Simulation summary

scalar-relativistic r2SCAN gives an isolated C⁰–Ir⁰ atom pair (lowest electronic state found, classical scattering, repulsive part of the potential, vs. center-of-mass energy) (remark: not checked against measurements) a momentum-transfer cross section at 100 eV of 2.53 Å², a momentum-transfer cross section at 300 eV of 1.60 Å², a momentum-transfer cross section at 1000 eV of 0.812 Å² and a momentum-transfer cross section at 3000 eV of 0.381 Å². RPBE//r2SCAN+rVV10 gives the reaction O-GaMe2* + H → O-GaMe(CH2)* + H2 (hydrogen abstraction by a radical; following O-H* + GaMe3 → O-GaMe2* + CH4; the grafted Ga is bonded to one O and one OH of the surface) on (101) face of α-cristobalite (SiO₂) bearing 4.9 single silanols (≡Si–OH) per square nanometre (lateral cell size 1.63 nm²) (remark: not checked against measurements) an activation energy from the adsorbed state of 0.24 eV, a transition-state energy relative to the separated reactants of 0.28 eV, a reverse barrier (from an intermediate) of 0.37 eV and an overall ΔE‡ including the desorption step (greatest rise from any state to any that follows it) of 0.28 eV. rev-vdW-DF2//r2SCAN+rVV10 gives the etch step *Ga + *OH + HCl(g) + H2O(g) → *Ga-Cl + H2O(g) + H2O(g) (HCl turning OH into H2O, with H2O as the proton's relay, with its Cl going to Ga) on a-InGaZnO₄ with 6.9 OH/nm² (A = 1.16 nm² per surface cell) (remark: not checked against measurements; no saddle was found; one patch of a glass that a learned potential made; the barrier from the intact adsorbed state is unknown; the surface is metastable, as it has a lower form) an Ea,overall (largest rise from any state to a later one, incl. desorption) of 0.99 eV. HSE06 on r2SCAN geometries predicts that Ga-site Mg in the core of the 90° Ga-core Shockley partial in gallium(III) arsenide (GaAs) (space group No. 216) (Burgers vector 1/6⟨112⟩, line along ⟨110⟩, glide plane (111), core structure: glide set, with the double-period reconstruction, one defect per 16.0 Å of line) (remark: the same calculation in r2SCAN missed its lab check in Si; includes the potential of a charged line, which depends on the cell) has an Eb to the dislocation (Eb > 0 attractive), EF − E_VBM = 0.45 eV of 0.81 eV and an Eb to the dislocation (Eb > 0 attractive), EF − E_VBM = 1.19 eV of 0.22 eV.